Calculated properties

tetragonal Co4Cu [I4/mmm] was studied in OFR2, where its N(E) within ~0.4 eV of EF equals 0.993 states/eV per atom, its spin polarization near the Fermi level equals -67.96 % and its largest on-site spin moment equals 1.727 μ_B.
Within HSEsol, Al substituting for Ga in FeNiGa2 [P4/mmm] (1 in 16) is found to have a N(E) within ~0.4 eV of EF of 0.179 states/eV per atom.
Mn substituting for Zr in Hf3Zr3IrSb2 [P31m] (1 in 9) was studied in PBEsol, where its N(E) within ~0.4 eV of EF equals 0.773 states/eV per atom, its spin polarization near the Fermi level equals 4.13 %, its net spin magnetic moment per cell equals 3.277 μ_B and its largest on-site spin moment equals 3.696 μ_B.
Within r2SCAN, a scandium-for-manganese substitution (ScMn) in tetragonal MnAl [P4/mmm] (1 of 16 replaced) is found to have a N(E) within ~0.4 eV of EF of 0.537 states/eV per atom, a spin polarization near the Fermi level of -38.45 %, a net spin magnetic moment per cell of 39.12 μ_B and a largest on-site spin moment of 2.941 μ_B.